DFT results

Zr8GaCo3 (P422); MACE-MPA-0 (machine-learned potential); atomic volume 19.0 Å3/atom
MgAg2SnSe4 (I-4); r2SCAN; lattice parameter a 6.109 Å; cell parameter along the c axis 11.75 Å
tetragonal HfMgSc2 (P4/mmm), (110) slab, 6.8 Å thick film; r2SCAN; mean density of states in a window of roughly ±0.2 eV centred on EF 1.430 states/eV per atom
chalcopyrite zinc germanium arsenide (I-42d), point defect Ir_Zn, 1 out of 8; PBEsol (remark: doubtful); ΔE_sub 1.20 eV
tetragonal GaMnPd14 (P4/mmm); HLE17; mean density of states in a window of roughly ±0.4 eV centred on EF 0.986 states/eV per atom; degree of spin polarisation around EF -11.08 %; largest single-site spin moment (m_max) 4.379 μ_B
monoclinic Mg3Se3TeZn (Pm); r²SCAN+D3(BJ); theoretical electronic band gap 2.53 eV
cubic Ni2O7Y2 (Fd-3m), point defect P_O (next to 2 Ni), 1 out of 28; HSE06; theoretical maximum bandgap in the neighbourhood of the Fermi energy 1.014 eV; theoretical energy gap between occupied and unoccupied states 1.014 eV; total magnetization of the cell 5 μ_B; largest single-site spin moment (m_max) 0.997 μ_B
D019 Ir3W, point defect Ti_Ir, 1 out of 18; HSE06; mean density of states in a window of roughly ±0.4 eV centred on EF 0.461 states/eV per atom
monoclinic AlAsIn4P3Sb (Cm); HSE06; heat of formation -0.34 eV per atom
MgTiZn (P4/nmm), (001) surface, 10.3 Å film; LDA; work function Φ 3.80 eV
monoclinic AsS2Sb2 (C2/m), point defect B_As, 1 out of 6; r²SCAN+D3(BJ); lattice parameter a 10.81 Å; b-axis length 3.930 Å; cell parameter along the c axis 12.58 Å; ⟨dNN⟩ (dopant site, 3-fold coordination) 2.196 Å; relative change in volume per atom -0.693 %
Hf4CN3 (P-3m1), (11-20) surface, 7.9 Å film; HSE06; theoretical electronic band gap 0.00 eV
Sc4IrAl3 (Pmmm); r2SCAN; lattice parameter a 3.479 Å; b-axis length 4.636 Å; cell parameter along the c axis 9.144 Å
rhombohedral BRbS2 (R-3c), (10-10) slab, 7.6 Å thick film; r2SCAN; E_surf 0.28 J/m²
monoclinic Ag2CuNiO4 (P2/m), point defect Cu_i⁰, 32-atom supercell; HSE06; mean density of states in a window of roughly ±0.4 eV centred on EF 0.080 states/eV per atom; degree of spin polarisation around EF 87.22 %; total magnetization of the cell 9 μ_B; largest single-site spin moment (m_max) 1.067 μ_B
cubic AgAl (Fd-3m), point defect Ge_Al, 1 out of 16; AM05; mean density of states in a window of roughly ±0.4 eV centred on EF 0.347 states/eV per atom